{"formula": "Nb3S4", "sg": "No. 164", "xc": "r²SCAN+rVV10", "imaginary part of the interband dielectric function at 0.5 eV": 6.6, "imaginary part of the interband dielectric function at 0.75 eV": 8.6, "imaginary part of the interband dielectric function at 1 eV": 12, "imaginary part of the interband dielectric function at 1.25 eV": 12, "imaginary part of the interband dielectric function at 1.5 eV": 12, "imaginary part of the interband dielectric function at 2 eV": 11}
{"formula": "FeCuCs2Br6", "sg": "No. 139", "xc": "HSE06", "largest sphere-integrated Fe moment magnitude [μ_B]": 4.00}
{"formula": "CuFeO", "sg": "P4/nmm", "xc": "r2SCAN", "reflectance at 450 nm [%]": 49, "reflectance at 550 nm [%]": 40, "reflectance at 633 nm [%]": 48, "reflectance at 650 nm [%]": 52}
{"formula": "HfFe6Ge6", "sg": "P6/mmm", "xc": "r2SCAN", "incompressibility [GPa]": 145}